| Formula | System | Method | Remark | Segregation energy from a substitutional site in bulk Rh (negative if bound) [eV] |
|---|---|---|---|---|
| Ti at the Rh Σ11 (113) symmetric tilt GB with [1-10] tilt axis (fcc) | substituting on the most open Rh site, one solute atom per 0.84 nm² | DFT-r2SCAN | this method missed its lab check | 0.05 |